r2SCAN predicts that an O atom (neighbours Ga at 1.85 Å (which has 2 O), Ga at 1.90 Å (5 O), Ga at 1.95 Å (6 O); 2.85 Å from the defect) at an O vacancy holding one H (charge 0; as H on metal; the missing O was bonded to 3 Ga; nearest metals Ga at 1.9 Å, Ga at 2.2 Å, Ga at 2.3 Å, Ga at 3.0 Å and Ga at 3.5 Å) in Ga<sub>2</sub>O<sub>3</sub> in the amorphous state (remark: a learned potential made the glass; this form is never the stable one in HSE06) has a net s spin on the atom (in its PAW sphere) of 0.010 electrons and a net p spin on the atom (in its PAW sphere) of 0.069 electrons.
HSE06 predicts that a-In-Ga-Zn-O (In:Ga:Zn = 1:4:1) containing an O_i defect (remark: a learned potential made the glass; not checked against measurements; it may sooner change its charge at most sites; a lower hop is often missed) has a standard deviation over sites of the lowest single-hop barrier (charge 0, the O-O bond passes to another pair of O) of 0.26 eV.
r2SCAN predicts that Ag at the (20-21)[1-210] symmetric tilt grain boundary in hcp Ru (1.39 solute atoms per nm²) (remark: this method missed its lab check) has a segregation energy from its most stable site in bulk Ru (negative if bound) (most stable site) of -1.02 eV.
optB88-vdW//rev-vdW-DF2 predicts that acac adsorbed on Rh(100) (acac: acetylacetonate) (remark: the same calculation in rev-vdW-DF2 missed its lab check) has a formation energy (against CH4(g), H2O(g) and H2(g)) of 3.61 eV.
PBEsol predicts that the band of the O-H stretch of hydrogen-bonded OH bonded to Si (the higher in wavenumber of 2 such; one mode per cell) at the reacting site before the step O-Ru(C5H5)(CO)2* + H2O → O-Ru(OH)(CO)2* + CpH (earlier: RuCpEt(CO)2 binds at O-H and loses Et as C2H6) on hydroxylated (101) face of α-cristobalite SiO<sub>2</sub> with 4.9 OH nm⁻² present as single silanols (1.6 nm² cell) (remark: not checked against measurements) has an infrared intensity (per cell, field normal to the surface) of 4.4 km/mol.
r²SCAN+rVV10 on rev-vdW-DF2 geometries gives an ordered monolayer of the carboxylic acid C19H38O2 (R-COOH → RCOO* + ½ H2, R = octadecyl) on bare WC(0001), ending in W (5.47 molecules per nm², 2 per cell) (remark: not checked against measurements; a carboxylate has bent over, and binds through its carbon too) a reaction energy per molecule (from the uncoated surface and the gas, negative if favourable) of -3.60 eV.
PBEsol on HSE06 geometries predicts that Mn on Al's site in α-Al2O3 (R-3c) (charge 0, spin 2, about C1 symmetry, nucleus: Al with 6 O at 1.85 to 1.97 Å, 2.81 Å from the atom with the most spin) (remark: the sign means little, as η is near 1) has a quadrupole coupling eQVzz/h of ²⁷Al of 1.69 MHz.
r2SCAN predicts that Pd solute at the Σ11 (332)/[1-10] symmetrical tilt grain boundary of bcc Mo (substituting for Mo 2.5 Å from the boundary plane, one solute atom per 0.93 nm²) (remark: this method missed its lab check) has a segregation energy from a substitutional site in bulk Mo (negative if bound) of -0.87 eV.
HSE06 ΔSCF on r²SCAN+rVV10 geometries gives a Zr atom (in C3H9NOZr; bonded to N and O, and to 3 O of the surface) of the adsorbed product of the step (O)2Zr(NEtMe)2* + H2O → (O)2Zr(NEtMe)(OH)* + HNEtMe (earlier: Zr(NEtMe)4 binds at O-H and loses NEtMe as HNEtMe, then the grafted group loses NEtMe as HNEtMe to another O-H) on OH-terminated m-ZrO<sub>2</sub>(-111) (4.5 bridging OH nm⁻²) (coverage 0.75 per nm²) (remark: not checked against measurements; the product may have lower forms; less sure for a transition metal in a compound) a core-level Zr 3d5/2 binding-energy shift (relative to Zr bonded to 4 N in gaseous Zr(NEtMe)4) of 0.24 eV.
PBEsol on HSE06 geometries gives an O vacancy (charge 0; 0.4 Å into the amorphous SiO2 from the interface; nearest its centre are Si at 1.4 Å, Si at 1.4 Å and O at 2.3 Å) in a stack of Si<sub>3</sub>N<sub>4</sub> capped with SiO<sub>2</sub> (remark: atoms' shifts narrowly missed their lab check; one small model of the interface) an initial-state N 1s binding-energy shift caused by the defect (one atom 2.6 Å from the defect's centre) of 0.19 eV, an initial-state O 1s binding-energy shift caused by the defect (one atom 2.7 Å from the defect's centre) of -0.12 eV, an initial-state O 1s binding-energy shift caused by the defect (one atom 2.9 Å from the defect's centre) of 0.07 eV, an initial-state Si 2p binding-energy shift caused by the defect (one atom 3.4 Å from the defect's centre) of 0.05 eV, an initial-state N 1s binding-energy shift caused by the defect (one atom 3.6 Å from the defect's centre) of -0.03 eV and an initial-state Si 2p binding-energy shift caused by the defect (mean over 2 atoms 3.6 Å from the defect's centre) of -0.01 eV.
HSE06 on r²SCAN geometries predicts that an In atom (bonded to 6 O; to 5 O without the defect; 3.58 Å from the defect) at interstitial H (charge +1; as a hydroxyl; nearest metals Ga at 2.5 Å, In at 2.6 Å, In at 2.6 Å, In at 2.8 Å and Zn at 3.2 Å) in amorphous multicomponent oxide with In, Ga and Zn cations in a mole ratio of 2:3:1 (remark: such values missed their lab check, which had only other elements; a learned potential made the glass; includes a lasting rearrangement of the glass) has a quadrupole coupling C_Q of ¹¹⁵In of 259 MHz.
optB86b-vdW on r²SCAN geometries gives Sb diffusion via vacancies in cubic AlRh (Pm-3m, No. 221) (starting from Sb on Rh's site and a vacancy of Rh, whose lowest pair has Sb moved to Al's site) (remark: not checked against measurements; an upper bound; activation energies built on it missed their lab check) a migration barrier (in all three dimensions) of 3.06 eV and a top of the highest hop in which the guest moves (above the lowest guest-vacancy pair) of 0.59 eV.
optB88-vdW//rev-vdW-DF2 gives the reaction O<sub>3</sub>* → O<sub>2</sub>* + O* on Ir(111) precovered with 1.9 hfac per nm² (1.61 nm² cell, hfac: hexafluoroacetylacetonate) (remark: the same calculation in rev-vdW-DF2 missed its lab check on clean surfaces' barriers; no saddle, as the path falls straight to the products; the top lies below the separated reactants or products) an energy of the proposed path's top above the separately adsorbed products of 1.98 eV and an energy of the proposed path's top relative to the gas-phase reactant of -2.65 eV.
r2SCAN gives W on the Sc site at the coincidence interface between Al<sub>3</sub>Sc(111) and N-terminated TaN(0001) in the WC structure (substituting on the most compressed Sc site, one solute atom per 0.87 nm², matched at 1:4 surface cells, rotated by 0°, TaN strained by -1.6% and -1.6%) (remark: not checked against measurements; an idealized interface, with no sites tried inside the TaN) a segregation energy from a substitutional site in bulk Al3Sc (negative if bound) of 0.62 eV.
HSE06 on r²SCAN+rVV10 geometries predicts that the 180° domain wall on (010) in polar orthorhombic (Pca21) Hf<sub>0.964</sub>Si<sub>0.036</sub>O<sub>2</sub> (with the tetragonal pattern reversed and the polar layers in register, which is locally Pbca, one random arrangement of 168 sites) (remark: not checked against measurements; a lower form on the path isn't counted) has a wall energy of 4 mJ/m².
DD-r²SCAN predicts that an O substitutional in cubic C (Fd-3m, No. 227) (net spin 0 μB at charge 0 and 1 μB at charge -1) (remark: the spin is unsure; may be a broken-symmetry spin state; such values missed their lab check) has a vertical emission energy if radiative (electron capture at charge 0) of 1.06 eV, a vertical photoionization energy (electron release from charge -1) of 1.45 eV, a vertical emission energy if radiative (hole capture at charge -1) of 4.14 eV and a vertical photoionization energy (hole release from charge 0) of 4.52 eV.
r²SCAN+rVV10 gives GaN(10-10) with Ga–F and N–H capping, one per top atom, after 3.0 N per nm² have each given way to 3 F (0.99 nm² cell) (remark: a rebuilt layer, which a real surface needn't reach) a highest occupied level of the slab's upper half (relative to vacuum) of -8.47 eV and a lowest unoccupied level of the slab's upper half (relative to vacuum) of -5.54 eV.
r²SCAN+rVV10 predicts that a freestanding HfO<sub>2</sub> membrane with (001) faces and 4 cation layers, derived from the polar oIII polymorph (Pca2_1) (polar axis c, 1×2 cell, with 1 × (O²⁻ added on the positive face and O²⁻ taken off on the negative face) per 52 Å² cell) (remark: the same calculation in HSE06 missed its lab check; it may have no barrier to the lower form; only metastable; the k-mesh can miss a band edge) has an ionisation energy (from the bulk band edge, polarization's positive face) of 7.29 eV and an ionisation energy (from the bulk band edge, polarization's negative face) of 8.17 eV.
PBE0-D3(BJ)/SMD//B3LYP-D4 with no outer waters and a literature proton hydration energy predicts that the aqueous equilibrium [Ba(C6H5O7)(H2O)5]⁻ + 2 H2O ⇌ [Ba(C6H5O7)(OH)(H2O)6]²⁻ + H⁺ (ligand, in any protonation state: citrate) (remark: the same calculation in ωB97M-V/SMD missed its lab check; the method's mean absolute error on like measurements is 4.1 log units) has a pKa at 25 °C of 21.3.
HSE06 on r²SCAN geometries predicts that an O atom (bonded to 3 Ga; 3.40 Å from the defect) at an O vacancy holding two H (charge +2; as one H on metal and a hydroxyl; the missing O was bonded to 3 Ga; nearest metals Ga at 1.9 Å, Ga at 2.0 Å, Ga at 2.4 Å, In at 3.3 Å and Ga at 3.3 Å) in amorphous oxide of In and Ga in the atomic ratio 1:1 (remark: such values missed their lab check; a learned potential made the glass) has a quadrupole coupling C_Q of ¹⁷O of 6.20 MHz.
rev-vdW-DF2 predicts that Zr(MeCp) adsorbed on Al-terminated D023-ZrAl3(110) has a shortest bond from adsorbate Zr to surface Al of 2.78 Å, a longest Zr-C bond length within the adsorbate of 2.54 Å and a longest C-C bond length within the adsorbate of 1.50 Å.
PBEsol predicts that cleavage fracture on a (100) plane decorated with P_Fe substitutional defects in cubic Fe (Im-3m, No. 229) (3.22 P per nm² or 1 per 4 primitive cells of the plane, neutral cell, cut between atomic planes 1.39 Å apart) has a traction (at a rigid opening of 0.25 Å) of 27.4 GPa, a traction (at a rigid opening of 0.45 Å) of 36.0 GPa, a traction (at a rigid opening of 0.6 Å) of 37.6 GPa, a traction (at a rigid opening of 0.65 Å) of 37.5 GPa, a traction (at a rigid opening of 0.9 Å) of 33.2 GPa and a traction (at a rigid opening of 1.4 Å) of 18.8 GPa.
binary-encounter-Bethe (BEB) theory on G0W0 levels//ωB97X-D3(BJ) predicts that gaseous Cu(OH) (name: hydroxocopper) (remark: not checked against measurements) has a total electron-impact ionization cross section at 10 eV of 0.0733 Å², a total electron-impact ionization cross section at 12 eV of 0.418 Å², a total electron-impact ionization cross section at 15 eV of 1.13 Å², a total electron-impact ionization cross section at 20 eV of 2.27 Å², a total electron-impact ionization cross section at 30 eV of 3.80 Å² and a total electron-impact ionization cross section at 50 eV of 5.38 Å².
rev-vdW-DF2 with HSE06 band edges predicts that P replacing S in triclinic ordered GeSe<sub>0.25</sub>S<sub>0.75</sub> (P-1, No. 2) (an ordered alloy, on the 2i site with 3 Ge neighbours at a mean 2.44 Å, with the pure elements as reservoirs) (remark: not checked against measurements) has a formation energy with Fermi level in mid gap of 0.94 eV and a most stable charge with Fermi level in mid gap of -1 e.
r²SCAN ΔSCF on HSE06 geometries gives a Ge atom (bonded to 1 N at 1.92 Å and 3 Ge at 2.46 to 2.60 Å; bonded to the added N; 1.9 Å into the Ge from the interface) at a Ge dangling bond (backed by three Ge) with N in place of the Ge (charge 0; 1.2 Å into the Ge from the interface) in a stack of Al<sub>2</sub>O<sub>3</sub> film on the Ge(001) substrate (remark: atoms' shifts narrowly missed their lab check; one small model of the interface) a core-level Ge 2p binding-energy shift (relative to the same atom without the defect) of 0.44 eV.
r²SCAN+rVV10 gives Fe_4 cluster adsorbed on a freestanding MoS<sub>2</sub> monolayer with a top-side S vacancy concentration of 1/16 (lowest form found, unreacted with the surface) (remark: this method missed its lab check; rests on an intact structure that is metastable against reacting with the surface) an energy per atom relative to the bulk metal of 1.49 eV and a binding energy per atom against free atoms (positive if bound) of 3.40 eV.
PBEsol + Kubo-Greenwood predicts that randomly distributed O interstitials in cubic AlCo (Pm-3m, No. 221) (6.1 per 100 lattice sites, begun with parallel moments, atoms at rest, averaged over directions, two spin channels in parallel) (remark: not checked against measurements; spin mixing could raise it; the interstitials may not be on their most stable site; another site could change it twofold or more; not fully relaxed) has a residual resistivity of 167 μΩ cm and a residual resistivity per defect concentration of 27 μΩ cm per % of sites.
r²SCAN on HSE06 geometries predicts that Si on the C site in 3C-SiC (3C polytype, charge +1, spin 1/2, about Cs symmetry, nucleus: Si with 3 C at 1.85 Å and 1 Si at 2.24 Å, 2.24 Å from the atom with the most spin) (remark: the isotropic part lacks core polarization) has an isotropic ²⁹Si hyperfine coupling a of -14.0 MHz and an axial ²⁹Si hyperfine coupling b (A∥ = a + 2b) of -19.8 MHz.
r²SCAN on HSE06 geometries gives Ge replacing Al adjacent to O replacing N in AlN (charge -1, spin 1/2, about C1 symmetry, nucleus: Al with 4 N at 1.88 to 1.90 Å, 5.15 Å from the atom with the most spin) (remark: this charge is never the stable one) a quadrupole coupling eQVzz/h of ²⁷Al of 2.07 MHz and a net spin on the atom (in its Voronoi cell) of 0.007 electrons.
r²SCAN with a full core hole gives an O atom (of a hydroxyl; neighbours In at 2.12 Å (which has 5 O), Zn at 2.17 Å (5 O), In at 2.37 Å (6 O); H at 0.973 Å; 0.97 Å from the defect) at interstitial H (charge +1; as a hydroxyl; nearest metals Ga at 2.6 Å, Zn at 2.7 Å, In at 2.7 Å, In at 3.0 Å and In at 3.0 Å) in non-crystalline InGaZnO<sub>4</sub> formed by cooling at 270 kelvin per picosecond (remark: such values missed their lab check; a learned potential made the glass; includes a lasting rearrangement of the glass) a shift of the onset of the O K-edge absorption (relative to the same atom without the defect) of 1.41 eV and a shift of the centroid of the O K-edge absorption (relative to the same atom without the defect) of 1.01 eV.
PBE0-D3(BJ)/SMD//B3LYP-D4 predicts that the aqueous reaction of H<sub>3</sub>PO<sub>4</sub> plus H<sub>3</sub>O⁺ with B(OH)<sub>2</sub>-OSi(OH)<sub>3</sub> (a cluster representing borosilicate glass) that breaks the B-O bond (3 further explicit waters, etchant at 1 mol/L, its parts already together, associative path) (remark: this method missed its lab check; in ωB97M-V/SMD it lies below a neighboring minimum, so is no barrier from that side) has a Gibbs energy of the second transition state relative to the separated reactants (H transfer, 25 °C) of 52.8 kJ/mol and a Gibbs energy of the third transition state relative to the separated reactants (B-O breaks, 25 °C) of 58.2 kJ/mol.
r2SCAN gives interfacial S in the Ru(0001)/bcc-Ta(110) coincidence-lattice supercell (one solute atom per 0.76 nm², matched at 6:5 surface cells, rotated by 19.5°, Ta strained by 0.2% and -1.8%) (remark: not checked against measurements; an idealized interface, with no sites tried inside the Ta; the conductor would break within itself first) a free-surface segregation energy from a substitutional site in bulk Ru (negative if bound) (solute on the Ta fracture surface) of -5.67 eV.